According to r2SCAN+rVV10, a surface Ru atom (bonded to 6 Al and 4 Ru, and to O of the adsorbate; level with the adsorbate-free surface's top heavy atom; one of 4 alike) beside reacted O2 (split into 2 × O (on Al and Ru)) on bare RuAl(110) (coverage 1.00 per nm²) (remark: other products may be lower) has a min. Ru-Al bond distance of 2.53 Å, a longest Ru–Al bond length of 2.61 Å, a shortest Ru–Ru bond of 2.92 Å, a largest bonded Ru–Ru distance of 3.07 Å and a Ru–O bond length to the adsorbate of 2.37 Å.